DFT results

W5Mo4 in No. 139 | EAM (force field) | cell volume per atom: 15.8 Å³ per atom
GeS2 in Fdd2, Sn substituting for Ge (site 1 of 2), 1 in 12 | MACE-MPA-0 (machine-learned potential) | substitution energy E_sub: -0.04 eV
Zr2MoB6 in No. 191, substitutional Ti on the Zr site, site fraction 1/12 | LDA (remark: doubtful: it includes the strain energy of another functional's geometry) | substitution energy E_sub: 0.00 eV
Hf3UN4 in Pm-3m | HISS | computed energy gap: 0.00 eV